Simulation summary

p(2×2)-O/Ir(111) (0.25 ML, fcc hollow), surface O atom (bonded to Ir, and to C of the adsorbate; 0.8 Å above the adsorbate-free surface's top heavy atom) beside reacted acetic acid (split into C2H3O (on Ir and O) and OH (on Ir)), surface concentration Γ = 0.98 nm⁻² by r²SCAN ΔSCF on r²SCAN+rVV10 geometries (remark: other products may be lower) => O 1s BE (vs. E_F, one-point calibration to experiment) 531.10 eV